Calculated properties

crystal, symmetry, functional, formation energy [eV/atom]
Ni5Rh2V, "Pbam, orthorhombic", r2SCAN, -0.14
Br6CaMnTl, "P-3, trigonal", r²SCAN+U+rVV10, -1.36
KNaY2Cl8, P2/m, r²SCAN+rVV10, -2.52
PdS2SeY4, "P2/m, monoclinic", r2SCAN, -1.83
BaAgPdF6, P1, r2SCAN, -2.34
CuRh3Sc4, "P4/mmm, tetragonal", r2SCAN, -0.87
C10H10O4, "P21/c, monoclinic", r²SCAN+rVV10, -0.35
Cr2RhTe4, "Fdd2, orthorhombic", r2SCAN, -0.39
FrPbTl, "Cm, monoclinic", r2SCAN, -0.23
CaGa3LaO7, "Cmm2, orthorhombic", r2SCAN, -2.67
Al2Sr2Zn15, "R-3m, rhombohedral", r2SCAN, -0.20
Al2ScY, "Fm-3m, cubic", r2SCAN, -0.43
LuSbZr, "I4/mmm, tetragonal", r2SCAN, -0.84
Gd6O12Tc, "R-3, rhombohedral", r2SCAN, -3.29
Ir5La2Ni5, "Pmmm, orthorhombic", r2SCAN, -0.43
CeF6Rb3, "Fm-3m, cubic", r²SCAN+U, -3.45